- amorphous InGaZnO₄ with a low mass density of 4.75 g cm⁻³, O atom (bonded to 3 In and 1 Zn at 2.05 to 2.61 Å), pristine structure from quench run 8: LAK on r2SCAN geometries (remark: such values missed their lab check; a learned potential made the glass) ¹⁷O QCC (C_Q) -2.51 MHz